DFT results

Bi4O5I2 (P21/c) / r²SCAN+rVV10 / calculated density: 7.28 g cm⁻³ / decomposition energy (negative if stable): 74 meV per atom / atomisation energy per atom: 3.66 eV/atom